| crystal | symmetry | system | method | ionization energy [eV] | experimental value |
|---|---|---|---|---|---|
| zinc tantalum oxide (Zn2Ta2O7) | P-1 | (011)-oriented surface | DFT-r2SCAN | 7.05 | - |
| CdTe (cadmium telluride) | Pbca | (001)-oriented surface | r2SCAN+rVV10 | 5.76 | CdTe (F-43m): ionisation energy = 5.78 eV |
| palladium titanium oxide (PdTiO4) | I-4m2 | (100)-oriented surface | DFT-r2SCAN | 6.84 | - |
| MgAlNbWN4(11-20) surface | P3m1 | - | DFT-r2SCAN | 3.75 | - |
| ZnAl2S4 (zinc thioaluminate) | R32 | (02-21)-oriented surface | DFT-r2SCAN | 6.07 | - |
| Hg3Cd4Te6I2(11-20) surface | P3m1 | - | DFT-r2SCAN | 5.51 | - |
| Cu2RhIrRe2S8 | P-1 | (001) surface | DFT-r2SCAN | 5.36 | - |
| Mn2MoO5 | I41/amd | (001) surface | r2SCAN+U | 5.52 | - |
| Na2SiH6 | P-3m1 | (0001) surface | DFT-r2SCAN | 3.96 | - |
| TiAlSi2C3N(11-20) surface | P3m1 | - | DFT-r2SCAN | 4.98 | - |
| tin sulfide (SnS6) | P-1 | (001)-oriented surface | r2SCAN+rVV10 | 6.15 | - |
| magnesium titanium nitride (MgTiN2) | R-3m | (10-14)-oriented surface | DFT-r2SCAN | 4.31 | - |
| cadmium iron tin oxide (CdFe2SnO6) | Pbcm | (100)-oriented surface | r2SCAN+U | 5.22 | - |
| Mn2FeO3 | Ibam | (100) surface | DFT-r2SCAN | 3.56 | - |
| barium manganese oxide (BaMnO2) | I-42d | (110)-oriented surface | DFT-r2SCAN | 2.19 | - |
| lanthanum copper aluminum oxide (La2CuAlO6) | P21/c | (112)-oriented surface | r2SCAN+U | 6.24 | - |
| As4Te4 | P21/c | (120) surface | r2SCAN+rVV10 | 4.82 | - |
| BaBe(BF4)F3 | P21 | (001) surface | DFT-r2SCAN | 10.81 | - |
| NaSrNbVO6(10-1) surface | P21 | - | DFT-r2SCAN | 3.26 | - |
| barium monoferrite (BaFe2S4) | - | (100)-oriented surface | DFT-r2SCAN | 5.78 | - |
| iron aluminum oxide (Fe4Al2O9) | P-3c1 | (0001)-oriented surface | DFT-r2SCAN | 7.02 | - |
| beryllium aluminum carbide (Be4Al4C5) | P-3m1 | (0001)-oriented surface | DFT-r2SCAN | 3.70 | - |
| BaZrSe3 (barium zirconium selenide) | Pnma | (100)-oriented surface | r2SCAN+rVV10 | 5.96 | - |
| MnO (manganese monoxide) | I-4m2 | (112)-oriented surface | r2SCAN+U | 4.50 | - |